Simulation summary

With HSE06 on r2SCAN geometries, we obtain for an O atom (bonded to 2 In and 2 Zn; 3.02 Å from the defect) at interstitial H (charge -1; as H on metal; nearest metals Zn at 1.7 Å, In at 1.9 Å, In at 2.8 Å, Zn at 2.8 Å and Zn at 2.9 Å) in amorphous InZnO_x (In/Zn = 1/5) (remark: such values missed their lab check; a learned potential made the glass; usually not the lowest form at this charge) a C_Q (e²qQ/h) of ¹⁷O of 2.18 MHz.
With HSE06 hybrid DFT, we obtain for the N–Si complex (N(O)–Si(Hf)) in HZO [Pc] (polar orthorhombic phase, Hf and Zr in alternate (001) planes, charge +2, spin 1/2, on the O site with 2 Hf and 2 Zr at a mean 2.19 Å, about C1 symmetry, nucleus: Zr with 6 O at 2.00 to 2.17 Å and 1 N at 2.39 Å, 2.39 Å from the atom with the most spin) (remark: the isotropic part is numerically unsure by about 3 MHz; the isotropic part lacks core polarization) a ⁹¹Zr isotropic hyperfine coupling constant of 4.80 MHz.
Calculations on aqueous [SbOF4(OH)]²⁻ (octahedral, singlet) with ωB97M-V/SMD//B3LYP-D4 with 12 explicit outer waters yield a summed IAO partial charge of the outer waters of -0.47 e.
Calculations on a Ga atom (neighbours O at 1.81, 1.89 and 1.89 Å; H at 1.83 Å; nearest metal Ga at 2.54 Å; 1.55 Å from the defect) at an O vacancy holding one H (charge 0; as H on metal; the missing O was bonded to 3 Ga; nearest metals Ga at 1.6 Å, Ga at 2.0 Å, Ga at 2.1 Å, Zn at 3.2 Å and Zn at 3.3 Å) in amorphous GaZnO_x (Ga/Zn = 1/1) with r2SCAN meta-GGA (remark: a learned potential made the glass; it may ionize in a larger cell; this form is never the stable one in HSE06) yield a s-projected atomic spin population (PAW sphere) of 0.042 electrons, a p-projected spin density integrated over the atomic PAW sphere of 0.046 electrons and a net spin of d character in the atom's projector augmented-wave sphere of 0.019 electrons.
With HSE06 hybrid DFT, we obtain for Ga replacing Si near the interface of an amorphous SiO2 layer on amorphous InGaZnO4 (1.9 Å into the amorphous SiO2 from interface 1, at a site bonded to 4 O) (remark: one site in one model; this method missed its lab check) a (0/-1) charge transition level above the VBM of amorphous InGaZnO4 of 1.57 eV, an EC − Et (0/-1, a-InGaZnO4) of 1.05 eV, a (0/-1) charge transition level above the VBM of amorphous SiO2 of 2.08 eV and an EC − Et (0/-1, a-SiO2) of 5.40 eV.
With PBEsol ΔSCF on r2SCAN+rVV10 geometries, we obtain for a surface Hf atom (bonded to 4 O and 2 F, and to As of the adsorbate; 1.0 Å below the adsorbate-free surface's top heavy atom) beside intact adsorbed AsH3 on fluorinated monoclinic HfO2(001), with 7.6 bridging F per nm² (coverage 0.95 per nm²) (remark: its lab check passed, but had no case like this; one of several forms of this termination; the surface is metastable, as it has a lower form; its calibration, in a metal, may not carry over; less sure for a transition metal in a compound) an EB(Hf 4f7/2) (adsorbate-free surface E_vac = 0, calibrated to one experimental line) of 22.18 eV.
Calculations on a C atom (bonded to O and 2 C, and to O of the surface) of intact adsorbed acetone on surface-hydroxylated m-ZrO2(-111) (4.5 OH_br/nm²) (coverage 0.75 per nm²) with PBEsol ΔSCF on r2SCAN+rVV10 geometries (remark: its lab check passed, but had no case like this; a bond of the surface opens) yield an EB(C 1s) (adsorbate-free surface E_vac = 0, calibrated to one experimental line) of 292.45 eV.
Calculations on the recoil ejection of Si from the surface of bare 4H-SiC(11-20) (kick along the outward normal to the Si atom, which has 3 Si-C bonds to the surface and lies 0.23 Å below the highest atom, 1.07 nm² cell at 0 K) with r2SCAN molecular dynamics (remark: not checked against measurements) yield an estimated residual outward kinetic energy of Si after escape, for a recoil energy of 14 eV of 0.67 eV and an estimated residual outward kinetic energy of Si after escape, for a recoil energy of 15.64 eV of 2.54 eV.
Calculations on the reaction Rh(CH2CHCH2)(CO)2* → Rh(CO)2* + CH2CHCH2* on Si-terminated MnP-type RhSi(011) (axes b < a < c) precovered with 7.6 I per nm² (1.58 nm² cell) with harmonic transition-state theory on RPBE//rev-vdW-DF2 (remark: an adsorbed state may be short-lived; the surface itself rearranges; the layer rearranges into a higher form than its reference, and a lower one may exist; only an estimate, as no saddle converged; may be too fast, as any rise to the separated fragments isn't counted; the reactant is unbound in this method, so this means little) yield a log10(k1/s⁻¹), forward step, T = 200 °C of -33.8, a log10(k1/s⁻¹), forward step, T = 300 °C of -26.2 and a log10(k1/s⁻¹), forward step, T = 400 °C of -20.8.
Calculations on heavily B-doped diamond (Fd-3m, doping concentration 5.5 × 10²¹ cm⁻³, 3.12% of C lattice sites) (periodic array of neutral dopants, at the undoped r2SCAN lattice, no spin-orbit coupling) with r2SCAN meta-GGA (remark: the same calculation in HSE06 missed its lab check) yield a rigid-band m*_opt of the dopant-free host at matched hole concentration of 0.552 m0 and a ħω_p (unscreened, undoped host in the RBA, equal hole density) of 3.72 eV.
Calculations on a Rh-for-Ti substitution (Rh(Ti)) in rutile (titanium dioxide) (net spin 1 μB at charge 0 and 0 μB at charge -1) with HSE06 hybrid DFT (remark: depends on the cell's size; such values missed their lab check) yield a lattice relaxation energy in charge state 0, starting from the relaxed structure of charge state -1 of 0.69 eV, a Huang–Rhys factor for lattice relaxation after the charge-state change -1 → 0, evaluated in charge state 0 of 16, an effective phonon energy at charge 0, 0/-1 configuration coordinate of 33 meV, a lattice relaxation energy in charge state -1, starting from the relaxed structure of charge state 0 of 0.70 eV, a Huang–Rhys factor for lattice relaxation after the charge-state change 0 → -1, evaluated in charge state -1 of 16 and an effective phonon energy at charge -1, 0/-1 configuration coordinate of 34 meV.
With rev-vdW-DF2 on r2SCAN+rVV10 geometries, we obtain for one Cl2 molecule in B- and P-doped silica glass with B:P:Si = 3:2:14 (simulated as Si28B6P4O75) (at one cell's bottleneck, in a ring of 8 Si, 1 B, 2 P and 11 O atoms, centred 1.82 Å from the nearest atom of the undisturbed glass, closest contact Cl to O 2.68 Å) (remark: not checked against measurements; the glass is a bond-switching model) a permeation energy barrier ΔE_perm (top of the easiest pathway through the glass, with the free gas as zero) of 1.09 eV and an activation energy for diffusion, from the most stable site to the top of the easiest path through the glass of 1.49 eV.